Calculated properties

Calculations on butylphosphonic acid adsorbed on native-oxide model for ruthenium consisting of a disordered RuO2 layer on Ru(0001) with 3.8 OH per square nanometre (slab cell with a surface area of 1.57 nm²) with r²SCAN+rVV10 (remark: a lower, reacted state exists; one patch of a glass that a learned potential made) yield a change in the cell's dipole moment on adsorption (positive if its positive end points outward) of 0.34 e Å, a change in work function on adsorption of -0.38 eV, a zero-point correction to the adsorption energy of 0.06 eV and a harmonic entropy of adsorption (250 °C, 1 bar) of -243 J/(mol K).
With r²SCAN+rVV10, we obtain for Mo(C6H6)2 adsorbed on dimerized Si(100)-(2×1) surface saturated with one H atom per dimer atom (slab cell with a surface area of 1.18 nm²) a change in the cell's dipole moment on adsorption (positive if its positive end points outward) of 0.34 e Å, a zero-point correction to the adsorption energy of 0.02 eV and a harmonic entropy of adsorption (250 °C, 1 bar) of -160 J/(mol K).
With r²SCAN+rVV10, we obtain for dicarbonyl(cyclopentadienyl)(ethyl)ruthenium adsorbed on clean platinum (111) surface (slab cell with a surface area of 1.07 nm²) (remark: its electronic state is in doubt) a change in the cell's dipole moment on adsorption (positive if its positive end points outward) of 0.77 e Å, a change in work function on adsorption of -1.30 eV, a zero-point correction to the adsorption energy of -0.01 eV and a harmonic entropy of adsorption (250 °C, 1 bar) of -219 J/(mol K).
With r²SCAN+rVV10, we obtain for trichloro(propyl)silane adsorbed on amorphous SiO2 with 4.1×10¹⁴ OH/cm² (slab cell with a surface area of 1.45 nm²) (remark: one patch of a glass that a learned potential made; the slab has a lower form) a change in the cell's dipole moment on adsorption (positive if its positive end points outward) of -0.23 e Å, a zero-point correction to the adsorption energy of 0.02 eV and a harmonic entropy of adsorption (250 °C, 1 bar) of -185 J/(mol K).
Calculations on 2,2,6,6-tetramethyl-3,5-heptanedione (enol) adsorbed on clean molybdenum (110) surface (slab cell with a surface area of 1.54 nm²) with r²SCAN+rVV10 yield a change in the cell's dipole moment on adsorption (positive if its positive end points outward) of 0.97 e Å, a change in work function on adsorption of -1.17 eV, a zero-point correction to the adsorption energy of -0.11 eV and a harmonic entropy of adsorption (250 °C, 1 bar) of -226 J/(mol K).
Calculations on NH3 adsorbed on a full inhibitor layer of acetylacetone (enol) (bound by Hacac → C5H7O2* + ½ H2; 2.5 per nm²) on bare Ru(0001) (1.57 nm² cell) with r²SCAN+rVV10 yield a change in the cell's dipole moment on adsorption (positive if its positive end points outward) of 0.16 e Å, a change in work function on adsorption of -0.18 eV, a zero-point correction to the adsorption energy of 0.15 eV and a harmonic entropy of adsorption (250 °C, 1 bar) of -166 J/(mol K).
With r²SCAN+rVV10, we obtain for trichloro(cyclopentadienyl)hafnium adsorbed on amorphous Si3N4 with surface densities of 4.3 NH2 and 4.3 NH per nm² (slab cell with a surface area of 1.16 nm²) (remark: one patch of a glass that a learned potential made; the slab has a lower form) a change in the cell's dipole moment on adsorption (positive if its positive end points outward) of -0.62 e Å, a zero-point correction to the adsorption energy of 0.10 eV and a harmonic entropy of adsorption (250 °C, 1 bar) of -227 J/(mol K).
With r²SCAN+rVV10, we obtain for H2O adsorbed on a full inhibitor layer of trichloro(propyl)silane (bound by Si(nPr)Cl3 → SiC3H7Cl2* + Cl*; 2.0 per nm²) on clean copper (111) surface (slab cell with a surface area of 1.48 nm²) (remark: includes a rearrangement of the surface) a change in the cell's dipole moment on adsorption (positive if its positive end points outward) of 0.02 e Å, a change in work function on adsorption of -0.02 eV, a zero-point correction to the adsorption energy of 0.10 eV and a harmonic entropy of adsorption (250 °C, 1 bar) of -147 J/(mol K).
Calculations on methylsilane adsorbed on amorphous HfO2 with 6.7×10¹⁴ OH/cm² (slab cell with a surface area of 1.19 nm²) with r²SCAN+rVV10 (remark: one patch of a glass that a learned potential made) yield a change in the cell's dipole moment on adsorption (positive if its positive end points outward) of 0.05 e Å, a zero-point correction to the adsorption energy of 0.04 eV and a harmonic entropy of adsorption (250 °C, 1 bar) of -140 J/(mol K).
With r²SCAN+rVV10, we obtain for butanal adsorbed on amorphous TiO2 with 4.1×10¹⁴ OH/cm² (slab cell with a surface area of 1.46 nm²) (remark: one patch of a glass that a learned potential made) a change in the cell's dipole moment on adsorption (positive if its positive end points outward) of 0.31 e Å, a zero-point correction to the adsorption energy of 0.06 eV and a harmonic entropy of adsorption (250 °C, 1 bar) of -182 J/(mol K).
Calculations on (cyclopentadienyl)trimethoxohafnium adsorbed on clean tungsten (110) surface (slab cell with a surface area of 1.13 nm²) with r²SCAN+rVV10 yield a change in the cell's dipole moment on adsorption (positive if its positive end points outward) of 0.82 e Å, a change in work function on adsorption of -1.32 eV, a zero-point correction to the adsorption energy of 0.07 eV and a harmonic entropy of adsorption (250 °C, 1 bar) of -292 J/(mol K).
With r²SCAN+rVV10, we obtain for dichlorobis(cyclopentadienyl)hafnium adsorbed on TiN(111) ending in a complete oxygen layer at the would-be nitrogen sites, with every third O atom bonded to H (slab cell with a surface area of 0.93 nm²) a change in the cell's dipole moment on adsorption (positive if its positive end points outward) of -0.19 e Å, a change in work function on adsorption of 0.37 eV, a zero-point correction to the adsorption energy of 0.03 eV and a harmonic entropy of adsorption (250 °C, 1 bar) of -193 J/(mol K).
With r²SCAN+rVV10, we obtain for H2 adsorbed on a full inhibitor layer of HCOOH (bound by HCOOH + OH* → CHO2* + H2O; 4.5 per nm²) on amorphous Al2O3 with 7.2×10¹⁴ OH/cm² (slab cell with a surface area of 1.11 nm²) (remark: one patch of a glass that a learned potential made; the slab has a lower form) a change in the cell's dipole moment on adsorption (positive if its positive end points outward) of 0.01 e Å, a zero-point correction to the adsorption energy of 0.06 eV and a harmonic entropy of adsorption (250 °C, 1 bar) of -74 J/(mol K).
Calculations on bis(2,4-dimethylpentadienyl)ruthenium adsorbed on AlN(0001) with every outermost Al atom capped, 75% by NH2 and 25% by NH3 (slab cell with a surface area of 1.00 nm²) with r²SCAN+rVV10 (remark: the polar slab has an unscreened field) yield a change in the cell's dipole moment on adsorption (positive if its positive end points outward) of -0.04 e Å, a zero-point correction to the adsorption energy of 0.01 eV and a harmonic entropy of adsorption (250 °C, 1 bar) of -181 J/(mol K).
With r²SCAN+rVV10, we obtain for dicarbonyl(methylcyclopentadienyl)(nitrosyl)molybdenum adsorbed on Cu2O(100) with 5.6 bridging OH per nm² (a model of copper's native oxide) (1.43 nm² cell) a change in the cell's dipole moment on adsorption (positive if its positive end points outward) of 0.13 e Å, a zero-point correction to the adsorption energy of 0.02 eV and a harmonic entropy of adsorption (250 °C, 1 bar) of -193 J/(mol K).